{"formula": "Pt(111) without adsorbates", "case": "one impact of a neutral 6.8 eV Xe atom, approach at 30° from perpendicular, extrapolated incoming path passing two first-layer Pt atoms at 1.18 and 1.58 Å, target temperature 0 K", "xc": "r²SCAN molecular dynamics", "remark": "not checked against measurements; one trajectory, not a mean", "kinetic energy of the reflected Xe [eV]": 2.59, "share of its energy that the reflected Xe keeps [%]": 38.1, "exit angle of the reflected Xe (from the normal) [degrees]": 49, "scattering angle of the reflected Xe (from its incident direction) [degrees]": 104}